First-principles data

[rev-vdW-DF2] ScB2N3 (Cmcm): ρ = 3.159 g/cm^3, mean distance to the closest neighbouring atom = 1.541 Å, a-axis lattice constant = 2.703 Å, lattice constant b = 15.76 Å, unit-cell parameter c = 5.361 Å, mean distance d_avg of the 3 nearest atoms from the Sc site = 2.018 Å
[DFT-PBE] Ni₂BaGeSi (No. 107): ρ = 5.820 g/cm^3, mean distance to the closest neighbouring atom = 2.542 Å, a-axis lattice constant = 4.189 Å, unit-cell parameter c = 11.56 Å, mean distance d_avg of the 4 nearest atoms from the Si site = 2.284 Å
[DFT-r2SCAN] La2Y2Al2O9 (P3m1): ρ = 5.545 g/cm^3, mean distance to the closest neighbouring atom = 2.142 Å, a-axis lattice constant = 3.604 Å, unit-cell parameter c = 17.40 Å, mean distance d_avg of the 4 nearest atoms from the Al site = 2.017 Å
[DFT (LDA)] NbSiO₄ (No. 119): ρ = 4.786 g/cm^3, mean distance to the closest neighbouring atom = 1.808 Å, a-axis lattice constant = 3.635 Å, unit-cell parameter c = 9.717 Å, mean distance d_avg of the 6 nearest atoms from the Si site = 1.808 Å